First-principles data

1. Nd2Ti4O11 in C2/c: r²SCAN volume 12.3 Å^3/atom
2. (H3O)PbI3 in Ama2: r²SCAN volume 28.2 Å^3/atom
3. double perovskite Ba2ScNbO6: r²SCAN volume 14.0 Å^3/atom
4. tetragonal ordered ScHf0.5Zr0.5N2 in P4/mmm, tetragonal: r²SCAN volume 11.6 Å^3/atom